First-principles data

compound, space group, functional, enthalpy of formation [eV/atom]
monoclinic ordered Ge0.5Si0.5O2, P2_1/c, DFT (PBEsol), -2.29
tetragonal titanium antimonide TiSb2, I4/mcm, DFT (PBE), -0.39